cubic CoCuAl intermetallic (F-43m, No. 216) / PBE / average DOS within approximately ±0.4 eV of the Fermi level: 1.071 states/eV per atom / spin polarisation near the Fermi level: -44.37 % / highest spin magnetic moment among all atomic sites: 0.704 μB